DFT results

r2SCAN gives a N-for-C substitution neighboring a N-for-C substitution (NC–NC) in 4H-SiC (polytype 4H, defect charge 0, on two C sites with C–Si distances of 1.89 Å (×4) and 1.88–1.90 Å (×4), respectively) (remark: such values missed their lab check; the frozen core may make Si's shifts 10 to 20% too large) an initial-state Si 2p binding-energy shift from the perfect crystal (one atom 1.7 Å from the defect's centre) of -0.02 eV, an initial-state Si 2p binding-energy shift from the perfect crystal (mean over 2 atoms 2.3 Å from the defect's centre) of 0.39 eV, an initial-state Si 2p binding-energy shift from the perfect crystal (mean over 2 atoms 2.4 Å from the defect's centre) of 0.53 eV, an initial-state Si 2p binding-energy shift from the perfect crystal (one atom 3.2 Å from the defect's centre) of 0.36 eV and an initial-state Si 2p binding-energy shift from the perfect crystal (one atom 3.4 Å from the defect's centre) of 0.30 eV.